First-principles data

formula & space group & case & method & remark & result \\
\hline
diamond cubic silicon & - & Tl substitutional (TlSi), in its lowest form at each charge & r²SCAN & - & isotropic principal value of the elastic dipole (positive if it expands the crystal) (charge -1, Fermi level at the valence band top) 7.3 eV \\
3C-silicon carbide & - & Zn incorporated on the Si sublattice (ZnSi), in its lowest form at each charge & HSE06 & not checked against measurements & isotropic principal value of the elastic dipole (positive if it expands the crystal) (charge -2, Fermi level at the valence band top) 8.7 eV \\
B2 nickel monoaluminide & - & Y incorporated on the Ni sublattice (YNi) & r²SCAN & not checked against measurements & isotropic principal value of the elastic dipole (positive if it expands the crystal) 23.8 eV \\
zincblende Si$_{0.5}$Ge$_{0.5}$ & - & S incorporated on the Si sublattice (SSi), an ordered alloy, in its lowest form at each charge & HSE06 & not checked against measurements & isotropic principal value of the elastic dipole (positive if it expands the crystal) (charge +2, Fermi level at the valence band top) 2.3 eV \\
CsCl-type ruthenium aluminide & - & Fe incorporated on the Ru sublattice (FeRu) & r²SCAN & not checked against measurements & isotropic principal value of the elastic dipole (positive if it expands the crystal) 0.6 eV \\
rocksalt titanium nitride & Fm$\bar{3}$m & Al incorporated on the Ti sublattice (AlTi) & RPBE & not checked against measurements & isotropic principal value of the elastic dipole (positive if it expands the crystal) -2.9 eV \\
bcc tantalum & - & Cr substitutional (CrTa) & RPBE & the same calculation in PBEsol missed its lab check & isotropic principal value of the elastic dipole (positive if it expands the crystal) -7.3 eV \\
Cu & Fm-3m & interstitial He, in the lowest form on its migration path & r²SCAN & the same calculation in PBEsol missed its lab check & isotropic principal value of the elastic dipole (positive if it expands the crystal) 10.9 eV \\
fcc rhodium & - & Re substitutional (ReRh) & RPBE & the same calculation in PBEsol missed its lab check & isotropic principal value of the elastic dipole (positive if it expands the crystal) 0.8 eV \\